interstitial H near the a-Y2O3/a-SiO2 interface (site in a-Y2O3 at 3.7 Å from interface no. 1, bound to 1 O in the +1 state and to 3 Y in the -1 state, Fermi energy at the a-Y2O3 valence band edge, vs. H2 molecules) was studied in r2SCAN meta-GGA (remark: one site in one model; includes a wider rearrangement of the stack; the H stays a proton, with its electrons on the stack's own atoms; not checked against measurements), where its formation energy (q = 0) equals 2.22 eV.

one F atom replacing one O atom in amorphous Ga-Zn oxide (Ga:Zn atomic ratio 1:2) (at an O site with original bond lengths of 1.86 and 1.88 Å (Ga–O) and 1.96 Å (Zn–O), EF at the CBM, relative to ½F2 and ½O2) was studied in DD-PBE0 (remark: a learned potential made the glass; not checked against measurements; one site in one model), where its defect formation energy, q = +1 equals 0.40 eV and its defect formation energy, q = -1 equals 0.27 eV.